First-principles data

Task: estimate the r2SCAN molecular dynamics result for one impact of a neutral 5 eV H atom on adsorbate-free monoclinic HfO<sub>2</sub>(-111) (normally incident, aimed 0.80 Å from O at depth 1.2 Å and 1.59 Å from Hf at depth 1.2 Å, substrate temperature 0 K, depths relative to the highest substrate atom, negative above it) (remark: the total energy wasn't well conserved; one trajectory, not a mean).
Answer: kinetic energy of the target slab 235.2 fs into the simulation 1.62 eV

Task: estimate the r2SCAN molecular dynamics result for one impact of a neutral 25 eV Ne atom on dimerized Si(100) (2×1) with a single Br chemisorbed on every dimer atom (incident along the surface normal, aim point 0.1 Å from the topmost Si, trajectory 0.77 Å from Br (2.1 Å above the top) and 0.10 Å from a top Si, T = 0 K, depth measured down from the topmost host atom (negative above)) (remark: one trajectory, not a mean).
Answer: kinetic energy of the target slab 0.8 fs into the simulation 0.00 eV, kinetic energy of the target slab 5 fs into the simulation 0.00 eV, kinetic energy of the target slab 9.3 fs into the simulation 0.01 eV, kinetic energy of the target slab 13.8 fs into the simulation 0.28 eV, kinetic energy of the target slab 17.3 fs into the simulation 2.14 eV and kinetic energy of the target slab 21.1 fs into the simulation 6.17 eV

Q: What does r2SCAN molecular dynamics give for one impact of a neutral 15 eV Ar atom on initially bare W(110), after adding 14.2 F per nm² (incident along the normal, aimed at a point 0.1 Å from the middle of the widest gap between the top atoms, on a line that passes 1.92 Å from F 1.6 Å above the top and 1.74 Å from F 1.2 Å above the top, slab at 0 K, depths below the host's highest atom, negative above it) (remark: one trajectory, not a mean)?
A: The kinetic energy of the target slab 55.1 fs into the simulation is 4.92 eV, the kinetic energy of the target slab 69.2 fs into the simulation is 4.89 eV, the kinetic energy of the target slab 82.9 fs into the simulation is 3.91 eV, the kinetic energy of the target slab 96.1 fs into the simulation is 3.87 eV, the kinetic energy of the target slab 109.1 fs into the simulation is 4.03 eV and the kinetic energy of the target slab 150.1 fs into the simulation is 3.91 eV.

Task: estimate the r2SCAN molecular dynamics result for one impact of a neutral 25 eV Ar atom on 4H-SiC(0001) with each top-layer Si atom saturated by one H (incident along the surface normal, aim point 0.1 Å from the topmost Si, trajectory 0.10 Å from H (1.5 Å above the top) and 0.10 Å from a top Si, T = 0 K, depth measured down from the topmost host atom (negative above)) (remark: one trajectory, not a mean).
Answer: kinetic energy of the target slab 217.5 fs into the simulation 6.04 eV and kinetic energy of the target slab 257.5 fs into the simulation 4.13 eV

Q: What does r2SCAN molecular dynamics give for one impact of a neutral 15 eV Ar atom on monolayer of WS2 (incident along the normal, aimed at a point 0.1 Å from the highest W atom, on a line that passes 1.77 Å from S at the top and 1.80 Å from S at the top, slab at 0 K, depths below the host's highest atom, negative above it) (remark: one trajectory, not a mean)?
A: The kinetic energy of the target slab 1.3 fs into the simulation is 0.00 eV, the kinetic energy of the target slab 8.9 fs into the simulation is 0.00 eV, the kinetic energy of the target slab 16.7 fs into the simulation is 0.02 eV, the kinetic energy of the target slab 25.2 fs into the simulation is 0.31 eV, the kinetic energy of the target slab 31.6 fs into the simulation is 1.36 eV and the kinetic energy of the target slab 50.4 fs into the simulation is 3.06 eV.

Task: estimate the r2SCAN molecular dynamics result for one impact of a neutral 5 eV O atom on rearranged amorphous Si<sub>3</sub>N<sub>4</sub> with NH<sub>2</sub> and NH groups (normally incident, aimed 1.12 Å from N at depth 4.2 Å and 0.41 Å from Si at depth 5.2 Å, substrate temperature 0 K, depths relative to the highest substrate atom, negative above it) (remark: the total energy wasn't well conserved; one trajectory, not a mean; a learned potential made the glass).
Answer: kinetic energy of the target slab 1.2 fs into the simulation 0.00 eV, kinetic energy of the target slab 9.2 fs into the simulation 0.00 eV, kinetic energy of the target slab 17.2 fs into the simulation 0.01 eV, kinetic energy of the target slab 25.2 fs into the simulation 0.02 eV, kinetic energy of the target slab 33.1 fs into the simulation 0.03 eV and kinetic energy of the target slab 41 fs into the simulation 0.10 eV